Calculated properties

monoclinic P2S6Zn2 (C2/m) by r2SCAN => ΔH_f -0.52 eV/atom
trigonal Co5Cs8O14 (P321) by r2SCAN+U => ΔH_f -1.22 eV/atom
tetragonal Br4Eu6O5 (P-4m2) by PBE => V/N 24.1 Å³/atom
hexagonal Al3Y5 (P63/mcm) by PBE => magnetic moment 0.00 Bohr magnetons per atom
tetragonal Co2PtZn2 (I4/mmm) by r2SCAN => calculated bandgap 0.00 eV
monoclinic Fe5O12V3 (C2) by r2SCAN+U => ΔH_f -1.99 eV/atom
cubic AuCl6Tl (F-43m) by r2SCAN => V/N 29.9 Å³/atom
monoclinic B9ClO13 (C2) by r2SCAN+rVV10 => calculated density 2.45 g cm⁻³, E_compound − E_competing phases 10 meV atom⁻¹, E_coh 6.62 eV/atom